Simulation summary

With PBEsol, we obtain for BeZn3Se4 (P-43m) (-3% uniaxial strain along [001]) an average electron effective mass of 0.14 m0. With rev-vdW-DF2, we obtain for PtS2Cl6 (P-1) (at 4 GPa) an average electron effective mass of 0.59 m0. Calculations on RbLiPbF6 (P312) with BLYP yield an average electron effective mass of 1.36 m0. With SCAN, we obtain for LaLiCdAs2 (P3m1) (+1.5% biaxial strain in the (0001) plane) an average electron effective mass of 0.20 m0. With PBEsol, we obtain for KLiMnO2 (C2/m) (spins ferromagnetic) (remark: doubtful: the gap is so narrow that the bands may be inverted) an average electron effective mass of 0.35 m0. With r2SCAN, we obtain for YAgSe2 (C2/m) (on the lattice of YAgS2) an average electron effective mass of 0.89 m0. Calculations on C8H6N2O2S4 (P-1) (at 1.5 GPa) with r2SCAN+D3(BJ) yield an average electron effective mass of 0.79 m0. Calculations on La2O3 (Pnma) (+1% biaxial strain in the (100) plane) with TASK yield an average electron effective mass of 0.84 m0. Calculations on double perovskite Ba2ScNbO6 with HSE06 yield an average electron effective mass of 0.61 m0. Calculations on LiHfIrGe (F-43m) with TASK yield an average electron effective mass of 0.59 m0. Calculations on BaP2O4H4 (Ccce) (-0.5% uniaxial strain along [001]) with rev-vdW-DF2 yield an average electron effective mass of 0.74 m0. With HSE06, we obtain for K6GaBAs4 (C2) an average electron effective mass of 0.35 m0.